DFT (r2SCAN) run on an N vacancy near the interface of Si3N4 on the polar faces of GaN, 2.2 Å into the amorphous Si3N4 from interface 2, the N face, (000-1), of GaN against Si3N4, at a site bonded to 3 Si (remark: one site in one model; one charge is only metastable; not converged with the cell's size; the same calculation in HSE06 missed its lab check) finished: transition level above valence band of GaN (+1/0) = 2.78 eV
TASK run on near-interface O vacancy in Al2SiO5/GaN(0001), 1.1 Å into the amorphous Al2SiO5 from interface 2, the N face, (000-1), of GaN against Al2SiO5, at a site bonded to 2 Al + 1 Si (remark: one site in one model; a metastable level in HSE06; the same calculation in HSE06 missed its lab check) finished: transition level above valence band of GaN (+1/0) = 1.30 eV
TASK run on N vacancy with added OH near the interface of Al2O3 on GaN(0001), 1.5 Å into the GaN from interface 1, the Ga face, (0001), of GaN against Al2O3 (remark: one site in one model; the passivant doesn't stay bonded at the defect; the same calculation in HSE06 missed its lab check) finished: transition level above valence band of GaN (+2/0) = 1.67 eV
HISS run on •N≡Ga3 dangling bond with an added F, near the interface of SiO2 on polar-face GaN, 1.1 Å into the GaN from interface 2, the N face, (000-1), of GaN against SiO2 (remark: one site in one model; a lower structure may be missing; the passivant doesn't stay bonded at the defect; the defect moves or rebonds away from this site; the same calculation in HSE06 missed its lab check) finished: transition level above valence band of GaN (0/-1) = 2.36 eV, transition level above valence band of GaN (-1/-2) = 2.66 eV